We ran DD-PBE0 on HSE06 geometries on Cu on Ga's site in wurtzite GaN [P63mc] (charge +1, spin 3/2, about C3v symmetry, nucleus: Ga with 4 N at 1.94 to 1.96 Å, 6.37 Å from the atom with the most spin, mean of 6 alike) (remark: the isotropic part lacks core polarization) and found that its gallium-69 contact hyperfine constant is -2.58 MHz and its dipolar hyperfine coupling T(⁶⁹Ga) (A∥ = A$_{iso}$ + 2T) is 0.35 MHz.

We ran r2SCAN on HSE06 geometries on a complex of a Zn monovacancy and a N atom occupying an O lattice site in InGaZnO$_4$ (IGZO) [P2/m, no. 10] (Ga and Zn ordered in rows, charge -2, spin 1/2, on the O site with 2 Ga and 2 Zn at a mean 2.03 Å, about Cs symmetry, nucleus: Ga with 4 O at 1.89 to 2.05 Å and 1 N at 1.90 Å, 1.9 Å from the atom with the most spin, mean of 2 alike) (remark: the isotropic part lacks core polarization; in a test radical the isotropic part was over 25% off the all-electron value) and found that its gallium-69 contact hyperfine constant is -142 MHz and its dipolar hyperfine coupling T(⁶⁹Ga) (A∥ = A$_{iso}$ + 2T) is 2.04 MHz.

We ran r2SCAN on HSE06 geometries on a Ga monovacancy in monoclinic gallium oxide (charge -2, spin 1/2, on the Ga site with 4 O at a mean 1.84 Å, about Cs symmetry, nucleus: Ga with 4 O at 1.82 to 1.87 Å, 3.26 Å from the atom with the most spin, mean of 2 alike) (remark: the state is in doubt; the isotropic part lacks core polarization; in a test radical the isotropic part was over 25% off the all-electron value) and found that its gallium-69 contact hyperfine constant is -3.73 MHz and its dipolar hyperfine coupling T(⁶⁹Ga) (A∥ = A$_{iso}$ + 2T) is 0.41 MHz.